Calculated properties

* BiScS3 in Pnma: DFT-r2SCAN crystal density 4.90 g cm⁻³, decomposition energy ΔE_d (compound minus competing phases) 8 meV atom⁻¹, cohesive energy per atom 4.32 eV per atom
* cubic Ca3Al2Si3O12 in Ia-3d: r²SCAN+rVV10 crystal density 3.63 g cm⁻³, decomposition energy ΔE_d (compound minus competing phases) -43 meV atom⁻¹, cohesive energy per atom 6.51 eV per atom [expt.: density 3.61 g/cm³ (grossular garnet, specific gravity)]
* imiterite (Ag2HgS2) in P21/c: rev-vdW-DF2 crystal density 7.76 g cm⁻³, decomposition energy ΔE_d (compound minus competing phases) 8 meV atom⁻¹ [expt.: density 7.846 g/cm³ (imiterite, calculated from cell, X-ray)]
* orthorhombic CeOs2RhB2 in Cmmm: DFT-r2SCAN crystal density 13.34 g cm⁻³, decomposition energy ΔE_d (compound minus competing phases) 19 meV atom⁻¹, cohesive energy per atom 6.88 eV per atom, density of states at the Fermi level 0.78 per eV per atom
* YAgSb2 in P4/nmm: optB86b-vdW crystal density 7.58 g cm⁻³, decomposition energy ΔE_d (compound minus competing phases) -39 meV atom⁻¹, density of states at the Fermi level 0.33 per eV per atom
* tetragonal ZrAl2Ge in I4/mmm: r²SCAN+rVV10 crystal density 5.26 g cm⁻³, decomposition energy ΔE_d (compound minus competing phases) 30 meV atom⁻¹, cohesive energy per atom 4.87 eV per atom, density of states at the Fermi level 0.40 per eV per atom
* orthorhombic Ba2Au3 in Cmcm: DFT-r2SCAN crystal density 9.31 g cm⁻³, decomposition energy ΔE_d (compound minus competing phases) 5 meV atom⁻¹, cohesive energy per atom 3.67 eV per atom, density of states at the Fermi level 0.53 per eV per atom
* BaAg2Au3 in P6/mmm: DFT-r2SCAN crystal density 11.71 g cm⁻³, decomposition energy ΔE_d (compound minus competing phases) 61 meV atom⁻¹, cohesive energy per atom 3.39 eV per atom, density of states at the Fermi level 0.56 per eV per atom